Within PBE, stishovite (SiO2) (P42/mnm, No. 136) is found to have a total energy with respect to the C2 structure of 155.2 meV/atom.